Computed values

According to GGA-PBEsol, ordered Ga$_{0.4}$Al$_{0.6}$P$_{0.4}$Sb$_{0.6}$ (space group #160) (P = 6 GPa) has a theoretical smallest direct gap of 0.500 eV. At the GGA-PBEsol level, TiMnAl2 (space group P4/mmm) shows a volume of 14 Å³/atom. According to HSE, RuWTaTi (space group #99) (remark: doubtful: it includes the strain energy of another functional's geometry) has a formation energy of -0.4 eV/atom. At the HSE level, IrPt (space group Pmma) (remark: doubtful) shows a mean Fermi velocity of 4.057 10⁵ m/s.